Simulation summary

Formula  Symmetry  Theory  Formation enthalpy [eV per atom]
SiS₂O₈  P4̄  r2SCAN+D4  -1.65
NbO₂Br  Ama2  r2SCAN+rVV10  -2.34
Zn₄Cu₇S₈  Cm  r2SCAN meta-GGA  -0.53
TaLiN₂  I4₁/amd  r2SCAN meta-GGA  -1.28
NbScO₄  P1̄  r2SCAN meta-GGA  -3.25
Li₃TeO₄H  P2₁/m  r2SCAN+rVV10  -1.76
MgAl2S4  I-4  r2SCAN meta-GGA  -1.39
Ca5Y2S8  Immm  r2SCAN meta-GGA  -2.43
PbPd₄GeAs₂  Imm2  r2SCAN+rVV10  -0.36
Ba3RhAs  P3m1  r2SCAN meta-GGA  -0.71
Ga₅Ge₃Te₄  Pmn2₁  r2SCAN+rVV10  -0.25
AcS  P6̄m2  r2SCAN+rVV10  -2.15